DFT results

## Pt(110) (Fm-3m) with an Y$_3$Ge$_5$(001) (Fdd2) overlayer, fit 4
r2SCAN+rVV10 results
separation work: 4.20 J m⁻²
minimum distance across the interface d$_{min}$: 2.44 angstrom
work function difference (Y$_3$Ge$_5$ minus Pt): -1.05 eV

## Y$_5$Ge$_3$(0001) (P6$_3$/mcm) with a V$_2$AlC(0001) (P6$_3$/mmc) overlayer
r2SCAN+rVV10 results
separation work: 3.32 J m⁻²
minimum distance across the interface d$_{min}$: 2.49 angstrom
work function difference (V$_2$AlC minus Y$_5$Ge$_3$): 1.30 eV